Computed values

formula; system; theory; remark; surface segregation energy from a substitutional site in bulk Cu, solute at its most stable site on either fracture surface (negative if bound) [eV]
Pb-doped Σ3 (111)[1-10] symmetric tilt grain boundary of fcc Cu; 1 solute atom per 0.66 nm²; r2SCAN meta-GGA; not checked against measurements; -2.38